{"compound": "triclinic CoNiV4Se8", "space_group": "P-1, No. 2", "method": "DFT-PBEsol", "mixing energy relative to NiV2Se4 and CoV2Se4 in the C2/m structure [meV/atom]": -0.128}